DFT results

formula  symmetry  functional  result  lab value
orthorhombic TaVMn  Amm2, #38  r2SCAN  D_calc 11.03 g/cm³; formation energy ΔE_cp relative to the most competing phases 22 meV per atom; cohesive energy 5.44 eV/atom; DOS at the Fermi level 0.68 per eV per atom  -
tetragonal CsAgF3  I4/mcm, #140  r²SCAN+rVV10  D_calc 5.69 g/cm³; formation energy ΔE_cp relative to the most competing phases -41 meV per atom  -
hexagonal AuNbS2  P-6m2, #187  r2SCAN  D_calc 7.82 g/cm³; formation energy ΔE_cp relative to the most competing phases -42 meV per atom; cohesive energy 4.89 eV/atom; DOS at the Fermi level 0.05 per eV per atom  -
triclinic niobium(V) iodide (NbI5)  P-1, #2  r²SCAN+D4  D_calc 5.05 g/cm³; formation energy ΔE_cp relative to the most competing phases -52 meV per atom  NbI5 (phase not stated): density 5.11 g/cm³
hexagonal Sc2CSe  P6_3/mmc, #194  r²SCAN+rVV10  D_calc 4.62 g/cm³; cohesive energy 6.13 eV/atom; DOS at the Fermi level 0.055 per eV per atom  -
K2S2O5  P21/m  r2SCAN  D_calc 2.34 g/cm³; formation energy ΔE_cp relative to the most competing phases 104 meV per atom; cohesive energy 4.12 eV/atom  density 2.34 g/cm³ (K0_1 type)
monoclinic Li2Ca6Fe2N5  C2/m, #12  r2SCAN  D_calc 2.83 g/cm³; formation energy ΔE_cp relative to the most competing phases 53 meV per atom; cohesive energy 4.00 eV/atom  -
tetragonal LaMgPt2Si  P4/nmm, #129  PBE  D_calc 9.59 g/cm³; formation energy ΔE_cp relative to the most competing phases 35 meV per atom; cohesive energy 5.27 eV/atom; DOS at the Fermi level 0.73 per eV per atom  -
tetragonal dinickel nitride (Ni2N)  P4/mmm, #123  r2SCAN  D_calc 7.79 g/cm³; formation energy ΔE_cp relative to the most competing phases 95 meV per atom; cohesive energy 4.61 eV/atom; DOS at the Fermi level 0.66 per eV per atom  -
cubic triberyllium diphosphide (Be3P2)  Ia-3, #206  r²SCAN+rVV10  D_calc 2.24 g/cm³; formation energy ΔE_cp relative to the most competing phases 28 meV per atom; cohesive energy 4.05 eV/atom  density 2.24 g/cm³ (cubic, 298 K)
rhombohedral Ti2SiTe2  R-3m, #166  PBE  D_calc 5.47 g/cm³; formation energy ΔE_cp relative to the most competing phases 125 meV per atom; cohesive energy 4.60 eV/atom; DOS at the Fermi level 0.44 per eV per atom  -
trigonal SrAlSnH  P3m1, #156  r2SCAN  D_calc 4.34 g/cm³; formation energy ΔE_cp relative to the most competing phases -65 meV per atom; cohesive energy 3.29 eV/atom  -